We ran DFT-r2SCAN on neutral S on the Ni site (4-fold site) in tetragonal Ni₃S₄ (space group I4₁/amd) (28-atom cell, S-rich) (remark: doubtful: it includes the strain energy of another functional's geometry) and found that its defect formation energy is 2.24 eV.

When neutral Zn on the vanadium site in cubic VZn₃ (space group Pm3̄m) (32-atom cell, V-rich) is calculated with MACE-MPA-0 (machine-learned potential), the defect formation energy is 0.67 eV.

When a neutral Ta interstitial in trigonal TaWMoP₃ (space group P3m1) (24-atom cell, from the pure elements) is calculated with PET-OMat-S (machine-learned potential), the defect formation energy is 6.43 eV.

When a neutral Se-on-P antisite in a sheet of MnP2GeSe6 (30-atom cell, from the pure elements) is calculated with DFT-PBE (remark: doubtful: it includes the strain energy of another functional's geometry), the defect formation energy is 1.75 eV.

We ran PET-MAD-S 1.6 (machine-learned potential) on neutral Ta on the Nb site in hexagonal Zr₂TaNbN₄ (space group P6̄m2) (32-atom cell, from the pure elements) and found that its defect formation energy is 0.03 eV.

When neutral Cu at an interstitial site in rhombohedral SnSi₃ (space group R3m) (28-atom cell, Si-rich) is calculated with AM05, the defect formation energy is 1.07 eV.

When neutral W on the Mo site (next to 3 S and 3 Se) in monoclinic WMoSSe₃ (space group Cm) (24-atom cell, from the pure elements) is calculated with r2SCAN+D3(BJ) (remark: doubtful: it includes the strain energy of another functional's geometry), the defect formation energy is 0.32 eV.

We ran DFT (LDA) on neutral In on the Cu site in trigonal ScCu₂InO₄ (space group P3̄m1) (32-atom cell, from the pure elements) and found that its defect formation energy is 0.35 eV.

When a neutral S-on-Re antisite in Re3As2S3 (space group P-62m) (24-atom cell, from the pure elements) is calculated with PET-OMAD-S (machine-learned potential), the defect formation energy is 0.45 eV.

When a neutral vacancy on the O sublattice (next to 4 Ga) in alpha-Ga₄GeO₈ (space group C2/m) (26-atom cell, from the pure elements) is calculated with SevenNet-l3i5 (machine-learned potential), the defect formation energy is 4.62 eV.

We ran DFT-PBEsol on a neutral vacancy on the Si sublattice (site 3 of 8) in trigonal SnGe₃Si₈ (space group P3m1) (36-atom cell, from the pure elements) and found that its defect formation energy is 1.25 eV.

We ran SevenNet-0 (machine-learned potential) on a neutral vacancy on the Ti sublattice (site 1 of 2) in monoclinic Ti₃W₃C₅ (space group Cm) (33-atom cell, from the pure elements) and found that its defect formation energy is 4.96 eV.